DFT results

- Ge-doped layered hexagonal AlN with charge-compensating cation vacancies (Ge on 18.8%, vacancies on 6.25% of cation sites), layers held flat, zero stress, one Al₃₆Ge₉N₄₈ special quasirandom structure (SQS): DFT-PBEsol (remark: not checked against measurements) energy above the wurtzite phase 190.3 meV per formula unit
- zinc-blende-type GaN alloyed with Zr, with cation-site fractions of 18.8% Zr and 6.25% compensating vacancies, zero stress, one Ga₃₆Zr₉N₄₈ special quasirandom structure (SQS): DFT (LDA) (remark: not checked against measurements) energy above the wurtzite phase 42.1 meV per formula unit
- rock salt AlN with Dy on 33.3% of the cation sites, stress-free, one quasi-random Al32Dy16N48 cell: DFT-r2SCAN (remark: the same calculation in r2SCAN+rVV10 missed its lab check) energy above the wurtzite phase 348.2 meV per formula unit
- zinc blende Ga0.75Sc0.25N with B on 4.17% of the cation sites, stress-free, one quasi-random Ga34Sc12B2N48 cell: r2SCAN+rVV10 (remark: not checked against measurements) energy above the wurtzite phase 43.9 meV per formula unit
- layered hexagonal (held flat) Ga0.75Sc0.25N with B on 8.33% of the cation sites, stress-free, one quasi-random Ga32Sc12B4N48 cell: HSE06 on r2SCAN+rVV10 geometries (remark: not checked against measurements) energy above the wurtzite phase 262.0 meV per formula unit
- zinc blende AlN doped with 37.5% Sc on the cation sites, zero stress, one Al₃₀Sc₁₈N₄₈ special quasirandom structure (SQS): DFT-r2SCAN (remark: not checked against measurements) energy above the wurtzite phase 106.2 meV per formula unit
- zinc blende AlN doped with 4.17% Gd on the cation sites, zero stress, one Al₄₆Gd₂N₄₈ special quasirandom structure (SQS): r2SCAN+rVV10 (remark: not checked against measurements) energy above the wurtzite phase 54.5 meV per formula unit
- (Mg, O)-codoped zb-GaN (Mg on 2.08% of cation sites, O on 2.08% of anion sites), zero stress, one Ga₄₇MgN₄₇O special quasirandom structure (SQS): DFT-r2SCAN (remark: not checked against measurements) energy above the wurtzite phase 15.7 meV per formula unit